Computed values

interstitial H near the interfaces of ZrO2 on an interfacial SiO2 layer on Si(001), 2.7 Å into the amorphous SiO2 from interface 3, the second interface of SiO2 with ZrO2, bonded to 1 O at charge +1, bonded to 1 Si at charge -1, Fermi level at the VBM of Si, against H2 molecules / DFT (r2SCAN) (remark: one site in one model; not checked against measurements) / defect formation energy in charge state +1: 0.20 eV / defect formation energy in charge state -1: 1.03 eV